Simulation summary

[HSE06] Mg2CdZnO4 in P3m1, No. 156, (11-20) facet, 8.3 Å film: electron affinity χ = 3.45 eV
[LDA] In3PAs2 in P63mc, No. 186, neutral phosphorus vacancy, 36-atom cell (remark: doubtful): total magnetic moment per cell = 0.330 μ_B, largest atomic spin magnetic moment = 0.054 μ_B
[LDA] ordered Ga0.2Al0.8As in I-4m2, No. 119, (100) facet, 8.0 Å film: ionization potential = 5.48 eV
[TPSS] BaW3Se3 in P63/m, No. 176 (remark: doubtful: it includes the strain energy of another functional's geometry): heat of formation = -0.65 eV atom⁻¹